LiMgSeCl (space group R3m, rhombohedral) was studied in DFT-HSE06 (remark: doubtful: it includes the strain energy of another functional's geometry), where its E_f equals -1.63 eV/atom. Within optB86b-vdW, BaCu2O2 (space group I41/amd, tetragonal) (remark: doubtful: it includes the strain energy of another functional's geometry) is found to have an E_f of -1.52 eV/atom. Within PET-OMat-S (machine-learned potential), YCuRh2C (space group P4/mmm, tetragonal) is found to have an E_f of -0.25 eV/atom. Within DFT (LDA), Ta2V2C3 (space group R3m, rhombohedral) (remark: doubtful: it includes the strain energy of another functional's geometry) is found to have an E_f of -0.50 eV/atom. Within MS2, BaSrSi (space group F-43m, cubic) is found to have an E_f of -0.33 eV/atom. In2AlSb3 (space group P3m1, trigonal) was studied in DFT-HSE06 (remark: doubtful: it includes the strain energy of another functional's geometry), where its E_f equals -0.23 eV/atom. AgInSn (space group P42/mmc, tetragonal) was studied in DFT-r2SCAN, where its E_f equals 0.02 eV/atom. Ti5Zn (space group P4/mmm, tetragonal) was studied in PET-OMAD-S (machine-learned potential) (remark: doubtful: it relaxed to a cell whose proportions differ from the given one's by over 8%), where its E_f equals -0.06 eV/atom.